DFT results

1. the reaction Al(N(CH3)2)2Cl* → Al(N(CH3)2)Cl* + N(CH3)2* on Al-terminated γ-TiAl(110): rev-vdW-DF2 (remark: this method missed its lab check) reaction barrier measured from the adsorbed reactant 0.83 eV, transition-state energy relative to the gas-phase reactant -2.01 eV
2. reaction CpH* → (Cp)* + H* on Mo/N-terminated β-Mo2N(001): optB88-vdW//rev-vdW-DF2 (remark: the same calculation in rev-vdW-DF2 missed its lab check) reaction barrier measured from the adsorbed reactant 1.15 eV, transition-state energy relative to the gas-phase reactant -1.46 eV
3. the reaction Al(CH3)Br* → Al(CH3)* + Br* on Mo(110): optB88-vdW//rev-vdW-DF2 (remark: the same calculation in rev-vdW-DF2 missed its lab check; a bond is so stretched that an adsorbate may be little more than its pieces; the top lies below the separated reactants or products) reaction barrier measured from the adsorbed reactant -0.01 eV
4. surface reaction cyclo[CH(SiI2)CHCHCHCH](ads) → Cp(ads) + SiI2(ads) on Si-terminated IrSi(011) in the b < a < c setting: RPBE//rev-vdW-DF2 reaction barrier measured from the adsorbed reactant 0.56 eV
5. splitting of CH3N(CH)N* into co-products CH3NN* and CH* on the (111) face of platinum: r2SCAN+rVV10//rev-vdW-DF2 (remark: the same calculation in rev-vdW-DF2 missed its lab check) reaction barrier measured from the adsorbed reactant 0.80 eV
6. cleavage of fluorine from surface-bound Al(C2H5)3F, with Al(C2H5)3 and F both staying adsorbed, on Al3Ti(110) terminated by aluminum: r2SCAN+rVV10//rev-vdW-DF2 (remark: the same calculation in rev-vdW-DF2 missed its lab check; only an estimate, as no saddle converged; a reactant or product has no intact minimum) reaction barrier measured from the adsorbed reactant 0.90 eV
7. the reaction CH2CCH2* → CH2CCH* + H* on Al/Rh-terminated RhAl(110): RPBE//rev-vdW-DF2 reaction barrier measured from the adsorbed reactant 0.77 eV, transition-state energy relative to the gas-phase reactant 0.12 eV
8. Al(C2H5)F* dissociation into AlF* and C2H5* on the Al/Ir-terminated IrAl(110) surface: optB88-vdW//rev-vdW-DF2 (remark: the same calculation in rev-vdW-DF2 missed its lab check) reaction barrier measured from the adsorbed reactant 0.86 eV
9. the reaction SiC* → C* + Si* on Si-terminated tetragonal WSi2(112): RPBE//rev-vdW-DF2 (remark: the surface itself rearranges) reaction barrier measured from the adsorbed reactant 1.08 eV
10. CH2CH(ads) → CH2(ads) + CH(ads) on C49-TiSi2(021) (Si termination, a < c < b): optB88-vdW//rev-vdW-DF2 (remark: the same calculation in rev-vdW-DF2 missed its lab check; the barrier may be too low, as DFT didn't follow the whole path) reaction barrier measured from the adsorbed reactant 0.90 eV
11. the reaction CH3C(C)CH* → CH3CCH* + C* on Al/Sc-terminated Al3Sc(111): r2SCAN+rVV10//rev-vdW-DF2 (remark: the same calculation in rev-vdW-DF2 missed its lab check) reaction barrier measured from the adsorbed reactant 1.42 eV
12. dissociation of adsorbed SiHI2 into adsorbed SiI2 and H on the Co/Si-terminated CoSi2(110) surface: optB88-vdW//rev-vdW-DF2 (remark: the same calculation in rev-vdW-DF2 missed its lab check) reaction barrier measured from the adsorbed reactant 0.27 eV
13. H loss from cyclo[C(CHC)CHCHCHCHCH]* to the surface, giving cyclo[C(CHC)CHCCHCHCH]* + H*, on Ru(0001): rev-vdW-DF2 (remark: this method missed its lab check) reaction barrier measured from the adsorbed reactant 0.85 eV
14. SiH4(ads) → SiH3(ads) + H(ads) on the Cu(111) surface: optB88-vdW//rev-vdW-DF2 (remark: the same calculation in rev-vdW-DF2 missed its lab check) reaction barrier measured from the adsorbed reactant 0.05 eV, transition-state energy relative to the gas-phase reactant -0.12 eV
15. reaction CN* → C* + N* on Si-terminated NiSi2(111): RPBE//rev-vdW-DF2 (remark: the surface itself rearranges; a much lower path may exist) reaction barrier measured from the adsorbed reactant 3.20 eV
16. splitting of CH3C(O)NC* into co-products CH3CO* and CN* on the (111) face of rhodium: rev-vdW-DF2 (remark: this method missed its lab check) reaction barrier measured from the adsorbed reactant 1.03 eV